| formula | symmetry | system | functional | remark | calculated band gap [eV] |
|---|---|---|---|---|---|
| RbNaAl₂Si₂ | P4mm, No. 99 | - | r2SCAN meta-GGA | - | 0.0 |
| Ti4SiC2As | P-6m2 | - | vdW-DF2 | - | 0.0 |
| SrVO₂ | R3̄m, No. 166 | constrained to the CaVO₂ lattice | HSE06 hybrid DFT | doubtful | 1.1 |
| LaIrGaN | P4/nmm, No. 129 | constrained to the LaPtGaN lattice | HSE03 | - | 0.0 |
| HfNb₂N₃ | P6̄m2, No. 187 | - | GGA-PBEsol | - | 0.0 |
| Mg₄TaO₅ | I4/m, No. 87 | - | LDA (VWN) | - | 0.0 |
| SiS₂ | P4₂/nmc, No. 137 | - | HSE06+D3(BJ) | - | 2.6 |
| Li3Sc3Ag3Al2Ga | Imm2 | +0.5% biaxial strain in the (001) plane | r2SCAN+D3(BJ)-ATM | doubtful: so small a gap may close between the k-points | 0.0 |